| Formula | Space group | Case | Functional | Remark | Result | observed |
|---|---|---|---|---|---|---|
| TaPtS₄ | P2/m | - | PBE+D3(BJ) | - | mean atomic volume 19.1 Å^3/atom | - |
| Ga2SeS | - | sheet, +1% biaxial strain in its plane | DFT (LDA) | - | E_strained − E_unstrained 1.602 meV per atom; average in-plane stress (tensile positive) 1.032 N/m | - |
| ZnO | P4/mmm | -1% biaxial strain in the (001) plane | DFT (LDA) | - | E_strained − E_unstrained 5.171 meV per atom; mean in-plane stress σ_∥ (positive = tensile) -6.388 GPa | - |
| Pd₄Ni₃Cu₆Ga | R3 | - | DFT-PBE | - | calculated k-mesh bandgap (can be wider than the actual bandgap, values under 0.1 eV given as 0) 0.00 eV | - |
| BaMnPAs | I4/mmm | - | DFT-PBE | - | maximum spin magnetic moment on a single atom 3.539 μB | - |
| ordered WS₁.₅Se₀.₅ | P3m1 | - | optB88-vdW | - | calculated lowest direct band-gap energy E_dir 1.276 eV | - |
| nitratine (NaNO3) | R-3c | -3% biaxial strain in the (0001) plane | PBE+D3 | - | frequency of the lowest Γ-point optical mode (negative values denote imaginary frequencies) 29.12 cm⁻¹ | - |
| ordered SnSiTe₂.₂₅S₀.₇₅ | P1 | - | DFT (LDA) | - | electron effective mass 0.47 mₑ | - |
| cuprite Cu₂O | - | - | DFT (LDA) | - | calculated bandgap 0.73 eV | band gap = 2.17 eV (cubic, 298 K) |
| CaCu5-type SrCu₅ | - | +3% biaxial strain in the (0001) plane | AM05 | - | DOS within ~0.2 eV of E_F 0.448 states/eV per atom; E_strained − E_unstrained 10.51 meV per atom; mean in-plane stress σ_∥ (positive = tensile) 3.436 GPa | - |
| ordered W₀.₅Mo₀.₅SSe | - | isolated sheet, +3.2% uniaxial strain along a shortest lattice vector, other dimensions held | DFT-HSE06 | - | calculated bandgap 1.84 eV | - |
| CdZnO2 | P3m1 | -0.5% biaxial strain in the (0001) plane | PBE+D3(BJ) | - | E_strained − E_unstrained 0.439 meV per atom; mean in-plane stress σ_∥ (positive = tensile) -0.667 GPa | - |
| AuNiPdSn | P3m1 | -1% biaxial strain in the (11-20) plane | DFT-PBEsol | - | calculated bandgap 0.00 eV | - |
| TiVRe | Imma | - | PET-OMAD-S (machine-learned potential) | - | bulk modulus B 197 GPa | - |
| SrPbSnTiO6 | I-4 | - | DFT-HSE06 | - | calculated bandgap 4.23 eV | - |
| Fe₂OF₃ | Cmcm | -0.5% biaxial strain in the (001) plane | DFT-PBE | not the ground state | lattice parameter along the a axis 7.038 Å; unit-cell edge length b 6.606 Å; lattice parameter c 6.205 Å; density 4.252 g/cm³; average nearest-neighbour interatomic distance 1.999 Å; shortest Fe nearest-neighbour distance 1.894 Å | - |